First-principles data

r2SCAN+rVV10 predicts that Y4Si3GeO14 (space group Pm) has a formation energy from the elements of -3.4 eV atom⁻¹.
HSE06 predicts that RbAgPo (space group P4/nmm) has a formation energy from the elements of -0.6 eV atom⁻¹.
LDA predicts that InGeBi (space group Cm) has a formation energy from the elements of 0.2 eV atom⁻¹.
r2SCAN+D4 gives ordered In0.5Ga0.25Al0.25N (space group P3m1) (remark: doubtful: it includes the strain energy of another functional's geometry) a formation energy from the elements of -0.6 eV atom⁻¹.
SevenNet-l3i5 (machine-learned potential) gives Mg2BiSbO6 (space group R-3) a formation energy from the elements of -1.9 eV atom⁻¹.
PET-OMAD-S (machine-learned potential) predicts that B2CTe (space group I-42d) has a formation energy from the elements of 0.4 eV atom⁻¹.
PET-MAD-S 1.6 (machine-learned potential) gives MgZnSSe (space group P63mc) a formation energy from the elements of -1.3 eV atom⁻¹.
r2SCAN+rVV10 gives Ca2Pd2In (space group Immm) (remark: doubtful: it includes the strain energy of another functional's geometry) a formation energy from the elements of -0.7 eV atom⁻¹.